IrGaAl4 (I41/amd), (010) surface, 10.5 Å film / r2SCAN / mean nearest-neighbour distance: 2.496 Å / slab thickness between the outermost nuclei: 8.793 Å / minimum atomic pair distance r_min: 2.443 Å
La₆CoTe₂ (P31m, #157), Ba substituting for La (Ba_La) (13-fold site), 1 out of 18 / r2SCAN+SOC / electronic DOS in a window of about ±0.4 eV centered on the Fermi energy: 1.025 states/eV per atom
Y7TaIr6Au2 (Imm2), far pair / HSE06 / electronic DOS in a window of about ±0.4 eV centered on the Fermi energy: 0.451 states/eV per atom
ordered Cd₀.₂Hg₀.₄Zn₀.₄Te (100) (I4̄m2, #119), 6.7 Å thin film / HSE06 / surface energy σ: 0.2 J/m²
CoNiAl3 (P3m1) / HSE06 / calculated E_gap: 0.0 eV
RuPd₃Ge₄ (Pm, #6) / r2SCAN / formation energy: -0.4 eV/atom
ZrNb4Mn5 (P4/mmm), (101) surface, 11.9 Å film / PBEsol / mean nearest-neighbour distance: 2.570 Å / slab thickness between the outermost nuclei: 11.63 Å / minimum atomic pair distance r_min: 2.376 Å
Mg₆SiO₈ (Fm3̄m, #225), Sb substituting for Mg (Sb_Mg), 1 out of 12 / r2SCAN / lattice parameter a: 8.516 Å / average distance from the impurity site to the 6 nearest atoms: 2.296 Å / volume change per atom: 7.625 %
La2Au3Ag (Fmmm), Hg substituting for Au (site 1 of 2), 1 in 18 / r2SCAN+SOC (remark: doubtful: it includes the strain energy of another functional's geometry) / ΔE_sub: 0.3 eV
ZnBiInS₄ (Imma, #74), neutral S vacancy (V_S) (next to 1 Bi, 2 In and 1 Zn), 28-atom simulation cell / RS-DDH / calculated largest spacing between adjacent energy levels near the Fermi level: 1.816 eV / calculated HOMO-LUMO gap: 1.816 eV
HfMn8Al3 (P3m1), Zn substituting for Al (next to 3 Al, 1 Hf and 12 Mn), 1 in 9 / r2SCAN (remark: doubtful: the cells may be in different spin or electronic states, so their differences needn't come from the stated change) / ΔE_sub: 0.5 eV
Ti₂Al₃ (110) (P4/m, #83), 4.4 Å thin film / PBEsol / electronic DOS in a window of about ±0.2 eV centered on the Fermi energy: 1.466 states/eV per atom
Y5Ir2 (C2/c) / CHGNet 0.3.0 (machine-learned potential) / volume per atom: 26 Å3/atom
Ta5WPt2 (P-4m2) / PET-OMAD-S (machine-learned potential) / Voigt–Reuss–Hill shear modulus: 94.09 GPa / Young's modulus E in the Hill approximation: 249.2 GPa / maximum zone-centre phonon frequency ω_max of the modelled cell: 253.5 cm-1 / mixing energy relative to W₃Pt and Ta₃Pt in the Pm3̄n structure: -4.491 meV atom⁻¹ / Poisson's ratio (Hill): 0.324 / longitudinal acoustic velocity (polycrystalline average): 4.426 km/s
CaPtZnAl2 (I4mm), Au substituting for Zn, 1 in 9 / r2SCAN / lattice parameter a: 4.164 Å / cell parameter along the c axis: 11.03 Å / average distance from the impurity site to the 5 nearest atoms: 2.621 Å / volume change per atom: 0.248 %
In₆PAs₅ (Cm, #8) / r2SCAN / crystallographic density D_x: 5.407 g/cm3 / mean nearest-neighbour distance: 2.609 Å / lattice parameter a: 7.439 Å / unit cell dimension b: 12.88 Å / cell parameter along the c axis: 7.439 Å / interaxial angle β in the conventional cell: 109.5 degrees